Computed values

compound; space group; case; functional; remark; surface formation energy [J/m²]
Hf2S; P63/mmc; (10-10) surface, 11.7 Å film; PET-OMat-S (machine-learned potential); -; 1.9
tetragonal BaFe₂As₂; I4/mmm, tetragonal; (101)-oriented surface, 11.4 Å film; DFT-PBE; doubtful; 1.2
AlB₄As₅; R3m, rhombohedral; (11-20)-oriented surface, 3.5 Å film; DFT-PBEsol; -; 0.8
NiIn₄; Ccce, orthorhombic; (110)-oriented surface, 8.2 Å film; DFT-PBEsol; -; 0.7
Si₂CGe; P3m1, trigonal; (11-20)-oriented surface, 6.9 Å film; DFT-r2SCAN; -; 0.4
TiTa₃C₃; R3m, rhombohedral; (11-20)-oriented surface, 7.7 Å film; r2SCAN+SOC; doubtful: it includes the strain energy of another functional's geometry; 3.7
TiW2; C2/m; (100) surface, 7.8 Å film; PET-MAD-S 1.6 (machine-learned potential); -; 3.3
BiYO2Te; I4mm; (100) surface, 3.9 Å film; MACE-MPA-0 (machine-learned potential); -; 0.5